First-principles data

At the r2SCAN with a full core hole level, an O atom (neighbours In at 2.06 Å (which has 5 O), In at 2.09 Å (6 O), In at 2.09 Å (6 O); 2.95 Å from the defect) at an O vacancy (charge 0; the missing O was bonded to 4 In; nearest metals In at 1.7 Å, In at 2.0 Å, In at 2.5 Å, In at 2.9 Å and Zn at 3.7 Å) in In-Ga-Zn oxide (amorphous, 10:1:1 metal atomic ratio) (1 eV broadening, energy scale calibrated to ZnO's measured peak) (remark: not checked against measurements; a learned potential made the glass) shows an oxygen K-edge photoabsorption cross section at peak 1 of 3 of 0.88 Mb, a X-ray absorption cross-section σ at the 2nd of 3 O K-edge peaks of 0.84 Mb and an O K-edge absorption cross section at the 3rd of 3 peaks of 0.46 Mb.
At the r2SCAN+rVV10 level, the etch step (*Ge)(*GeF)(*Si)SiF + H(g) → (*Ge)(*GeF)SiHF + *Si• (H• breaking the Si-Si back bond) on Si0.5Ge0.5(100)-2×1 with one F saturating the dangling bond of each dimer atom (at a site with one Si that starts bonded to F at 1.59, Si at 2.35, Ge at 2.39 and Ge at 2.47 Å, whose 2.35 Å bond breaks, 1.22 nm² cell) (remark: not checked against measurements; one random arrangement of the alloy) shows an energy of reaction (infinitely separated reactants to product) of -1.16 eV and an energy of reaction from isolated reactants to product at the most favorable site sampled of -1.22 eV.
At the r2SCAN+rVV10 with PBEsol's Born charges and ε∞ level, anatase-type TiO2 with Ti-site co-doping by 1 In and 1 Ta per 16 formula units (lowest arrangement found, stress-free, space group Pm, the ideal anatase cell's axes a ≤ b, single domain at 0 K and fixed strain) (remark: this method missed its lab check; functionals disagree on whether it's polar) shows an isotropic average of the static dielectric tensor of 59.1, a static k-value in the a direction of 86.8, a static ε_r along b of 65.1 and a c-axis static κ of 25.3.
According to ωB97M-V/SMD//B3LYP-D4, Si nitride Si-N scission by HF (SiF3-NHSiH3 cluster, aqueous phase) (no further explicit waters, etchant at 1 mol/L, associative path) (remark: this method missed its lab check; the change with temperature is unreliable; ωB97M-V's Si-N barriers are far below those from measured etch rates) has a Gibbs free energy barrier at 80 °C (largest rise from the reactants or any preceding minimum) of 88.7 kJ mol⁻¹ and a decadic logarithm of the Eyring–Polanyi rate per bond in s⁻¹ at 80 °C with etchant at 1 mol dm⁻³ of -0.2.
At the HSE06 on r2SCAN geometries level, a Ga atom (bonded to 4 O; 3.65 Å from the defect) at an O vacancy with one H 2.1 Å away (charge -1; as H on metal; the missing O was bonded to 3 Ga; the metals nearest to the vacant site are Ga at 1.4 Å, Ga at 1.6 Å, Ga at 2.2 Å, Ga at 3.2 Å and Ga at 3.6 Å) in amorphous Ga2O3 (a-Ga2O3) (remark: such values missed their lab check; a learned potential made the glass; metals trap two of the electrons; the sign means little, as η is near 1) shows a ⁷¹Ga QCC (C_Q) of 17.7 MHz.
At the HSE06 on r2SCAN+rVV10 geometries level, Ca and Si co-doped wurtzite Al0.67Sc0.33N (8.33% and 8.33% of cation sites, respectively) (stress-free, one quasi-random Al24Sc16Si4Ca4N48 cell, uniform polarization reversal through the layered hexagonal structure) shows a calculated energy gap (at the transition state) of 2.65 eV.
According to RPBE + transition-state theory with a kT/h prefactor, a Si dangling bond (backed by three Si, a centre of the Pb family) near the interface of SiO2 layer on Si(001) (model no. 2) (1.2 Å into the Si from interface 2, total charge 0, reaction: Si-H + NH3 → Si-NH2 + H2) (remark: one path at one site in one model; the bonds that change differ from those named; the products have a lower arrangement; not checked against measurements) has a log10 k_r (s⁻¹, ZPE-corrected, T = 125 °C) of 6.4 and a log10 k_r (s⁻¹, ZPE-corrected, T = 400 °C) of 9.3.
At the PBEsol on r2SCAN+rVV10 geometries level, a zero-bias junction of FE Hf0.5Zr0.5O2(001) (Pca2_1) with O-terminated RuO2(100) on both sides (8 cation planes thick, ordered alloy, rutile RuO2 strained to fit the film, abrupt single-domain model, polarization counted from cubic fluorite, with 1/2 H added for each outermost cation at its top interface, polarized toward the top interface) (remark: not checked against measurements; an electrode reconstructed; an energy is sensitive to spin; the reference film became distorted at an interface; includes any change in the interface's reconstruction) shows an uncorrected ΔE_H vs. stoichiometric interface and H2 (0 K) of -0.77 eV per H added.
According to r2SCAN on r2SCAN+rVV10 geometries, an S atom (bonded to C, and to 2 Mo of the surface) of intact adsorbed COS on uncovered (110) face of molybdenum (coverage 0.89 per nm²) (remark: partly dissociated, with a bond stretched by over 18%; at best metastable, as a reacted form is lower) has a Q_Bader of S (ground state) of -0.45 e, a Bader charge on S in the core-hole state, including the charge of the hole of -0.39 e and an extra electrons in the adsorbate's Bader volumes with the core hole relative to the ground state (overestimate of charge transfer) of 0.82.
At the optB88-vdW//rev-vdW-DF2 level, the elementary step CH3CH2I* → CH2CH2I* + H* on the Ru(0001) surface precovered by 1.9 chd nm⁻² (1.59 nm² cell, chd: 1,3-cyclohexadiene) (remark: the same calculation in rev-vdW-DF2 missed its lab check on clean surfaces' barriers; any barrier to entering the layer is left out; only an estimate, as no saddle converged; a reactant or product has no intact minimum; further bonds break past the saddle) shows an apparent activation barrier, referenced to the gas-phase reactant of -0.19 eV.
At the DFT-r2SCAN level, an O atom (bonded to 2 In and 2 Zn; 3.24 Å from the defect) at an O vacancy (charge +2; the missing O was bonded to 1 In and 3 Zn; nearest metals Zn at 2.4 Å, Zn at 2.5 Å, Zn at 2.7 Å, Zn at 3.1 Å and In at 3.1 Å) in amorphous indium zinc oxide with an atomic In:Zn ratio of 1:5 (remark: such values missed their lab check; a learned potential made the glass; includes a lasting rearrangement of the glass) shows a C_Q (e²qQ/h) of ¹⁷O of 3.83 MHz and an EFG asymmetry parameter η of 0.55.
At the r2SCAN with semicore states level, an O atom (bonded to 1 In and 3 Zn at 2.02 to 2.10 Å) in amorphous indium zinc oxide with an atomic In:Zn ratio of 5:1 (defect-free, quenched sample 3) (remark: such values missed their lab check; a learned potential made the glass) shows a C_Q (e²qQ/h) of ¹⁷O of -2.90 MHz.
According to r2SCAN on HSE06 geometries, the N_O-Al_Y associate in cubic Y2O3 (charge +2, spin 1/2, on the Y site with 6 O at a mean 2.28 Å, about C1 symmetry, nucleus: O with 4 Y at 2.24 to 2.34 Å, 3.07 Å from the atom with the most spin) has a ¹⁷O quadrupole coupling constant of 0.70 MHz and a Voronoi atomic spin population ρ of 0.010 electrons.
According to LC-ωPBE-D3(BJ)/SMD//B3LYP-D4, H2O + SiF3(OHf(OH)3) → SiF3(OH) + Hf(OH)4 (in water) (undissociated molecules at 1 mol/L in pure water, no explicit solvent) (remark: checked against only a few measurements) has a reaction free energy at 25 °C of 30.6 kJ mol⁻¹.
At the ωB97M-V/SMD//B3LYP-D4 level, the aqueous oxidation of the Si-Si bond of SiH(OSiH3)2-SiH3 (a cluster model of silicon's native oxide) by ClO⁻ (3 further explicit waters, etchant at 1 mol/L, multistep oxidation) (remark: this method missed its lab check; only the oxidant's O transfer was searched, and its Cl transfer may be much faster) shows a Gibbs free energy barrier at 25 °C (largest rise from the reactants or any preceding minimum) of 35.3 kJ mol⁻¹, a decadic logarithm of the Eyring–Polanyi rate per bond in s⁻¹ at 25 °C with etchant at 1 mol dm⁻³ of 6.6 and a common logarithm of the per-bond second-order rate constant k_2 in L mol⁻¹ s⁻¹ (Eyring theory, 25 °C, infinite dilution) of 6.6.
At the r2SCAN+rVV10 level, the reaction N-H* + SiH(NMe2)3 → N-SiH(NMe2)2* + HNMe2 (first ligand exchange) on SiO2(101) (α-cristobalite, 4.9 NH2/nm²) (1.63 nm² cell) (remark: not checked against measurements; the surface is metastable, as it has a lower form) shows an E(pre-reaction complex) − E(surface) − E(gas-phase reactant) of -0.86 eV, a final-state energy with the by-product desorbed, referenced to the isolated reactants of -0.37 eV, a final-state energy with the by-product desorbed, referenced to the isolated reactants (best site found) of -0.53 eV, an energy change on going from infinitely separated reactants to surface-bound products, before any desorb of -0.87 eV and a volatile by-product desorption energy of 0.50 eV.